Simulation summary

r2SCAN+rVV10 with HSE06 band edges predicts that orthorhombic barium titanate (100) contacted by fcc copper(100) (remark: this method failed a lab check: a barrier's change between two metals on one substrate) has an n-type barrier height of 0.211 eV and a p-type barrier height of 3.30 eV.
r2SCAN+rVV10 with HSE06 band edges predicts that P3121 Se(10-10) on P42/mnm ZnF2(100) has an Ev(Se) - Ev(ZnF2) of 4.22 eV and an Ec(Se) - Ec(ZnF2) of -0.357 eV.
r2SCAN+rVV10 gives fcc silver(110) on tetragonal bismuth oxytelluride (103) a shortest distance across the interface of 2.40 Å and a dipole-induced potential shift at the interface of 0.112 eV.
DFT-r2SCAN predicts that the ordered Mn3Ge0.5Si0.5 (0001) surface [P-6m2] has a surface formation energy of 1.4 J m-2.
r2SCAN+rVV10 with HSE06 band edges gives a CaFe2O4-type strontium yttrium oxide (100)/hexagonal cadmium sulfide (10-10) stack an Ev(SrY2O4) - Ev(CdS) of 0.301 eV and an Ec(SrY2O4) - Ec(CdS) of 3.41 eV.
r2SCAN+rVV10 predicts that defect chalcopyrite zinc indium selenide (100) on silica(001) (P41212) has a shortest distance across the interface of 2.04 Å.
r2SCAN+rVV10 predicts that hexagonal niobium nitride (10-12) on defect chalcopyrite zinc aluminum telluride (100) (remark: this method failed a lab check: work of separation) has a separation work of 1.99 J m-2.
r2SCAN+rVV10 with HSE06 band edges predicts that a rhombohedral Bi2Te2Se(0001)/cubic cadmium selenide (111)A stack has an Ev(Bi2Te2Se) - Ev(CdSe) of -0.259 eV and an Ec(Bi2Te2Se) - Ec(CdSe) of -1.35 eV.
r2SCAN+rVV10 with HSE06 band edges gives a cubic MgSe2(110)/tetragonal Si3Ge(112) [diamond structure (110)] stack an Ev(MgSe2) - Ev(Si3Ge) of -1.05 eV and an Ec(MgSe2) - Ec(Si3Ge) of 0.790 eV.
r2SCAN+rVV10 with HSE06 band edges predicts that cubic magnesium aluminate (110) contacted by hexagonal YGa2(10-11) (remark: this method failed a lab check: a barrier's change between two metals on one substrate) has an n-type barrier height of 3.12 eV and a p-type barrier height of 4.15 eV.
r2SCAN+rVV10 predicts that hexagonal Zr3Al3C5(0001) on cubic titanium nitride (100) has a separation work of 2.17 J m-2, a shortest distance across the interface of 2.10 Å and a work function difference (Zr3Al3C5 minus TiN) of 1.91 eV.
r2SCAN+rVV10 gives ML zirconium nitride chloride supported on zirconium(10-10) (remark: the sheet didn't stay whole) an unrelaxed work of separation W_sep of 1.22 J m-2, an out-of-plane spacing between the 2D layer and the electrode of 2.40 Å, a contact work function of 3.83 eV and a sheet-induced vacuum level shift of 0.619 eV.